DFT results

DFT-r2SCAN run on Sc₃Pd₂Ga₃ (P6̄2m) finished: magnitude of CQ(Pd) = 165 MHz, highest zero-field quadrupole resonance frequency of the Pd nuclei = 49.4 MHz, electric field gradient Vzz at Ga = -6.69 ×10²¹ V/m², Ga-site field-gradient asymmetry parameter = 0.37, magnitude of CQ(Ga) = 27.6 MHz, highest zero-field quadrupole resonance frequency of the Ga nuclei = 14.1 MHz
DFT-r2SCAN run on TiTa₄Nb₄ (I4/mmm) finished: magnitude of CQ(Ta) = 113 MHz, highest zero-field quadrupole resonance frequency of the Ta nuclei = 24.1 MHz, electric field gradient Vzz at Nb = -1.34 ×10²¹ V/m², Nb-site field-gradient asymmetry parameter = 0.21, magnitude of CQ(Nb) = 10.3 MHz, highest zero-field quadrupole resonance frequency of the Nb nuclei = 1.72 MHz
DFT-r2SCAN run on KBi(NO₃)Cl₃ (P2₁/c) finished: magnitude of CQ(Bi) = 207 MHz, highest zero-field quadrupole resonance frequency of the Bi nuclei = 33.8 MHz, electric field gradient Vzz at N = -0.26 ×10²¹ V/m², N-site field-gradient asymmetry parameter = 0.79, magnitude of CQ(N) = 0.128 MHz, highest zero-field quadrupole resonance frequency of the N nuclei = 0.121 MHz
DFT-r2SCAN run on La₂Pt₃GaAl₄ (P4̄m2) finished: magnitude of CQ(Ga) = 37.1 MHz, highest zero-field quadrupole resonance frequency of the Ga nuclei = 18.5 MHz
DFT-r2SCAN run on La₂MoTe₃O₁₂ (Pnma) finished: magnitude of CQ(Mo) = 1.30 MHz, highest zero-field quadrupole resonance frequency of the Mo nuclei = 0.389 MHz
DFT-r2SCAN run on ScHfCo₂Al₄ (Amm2) finished: magnitude of CQ(Hf) = 2084 MHz, highest zero-field quadrupole resonance frequency of the Hf nuclei = 430 MHz
DFT-r2SCAN run on SrZnGa₂Sn (Imm2) finished: magnitude of CQ(Zn) = 8.46 MHz, highest zero-field quadrupole resonance frequency of the Zn nuclei = 2.53 MHz, electric field gradient Vzz at Sn = -13.1 ×10²¹ V/m², Sn-site field-gradient asymmetry parameter = 0.36
DFT-r2SCAN run on LiCuO (I4/mmm) finished: magnitude of CQ(Cu) = 42.7 MHz, highest zero-field quadrupole resonance frequency of the Cu nuclei = 21.4 MHz, electric field gradient Vzz at O = -5.90 ×10²¹ V/m², O-site field-gradient asymmetry parameter = 0.00, magnitude of CQ(O) = 3.65 MHz, highest zero-field quadrupole resonance frequency of the O nuclei = 1.10 MHz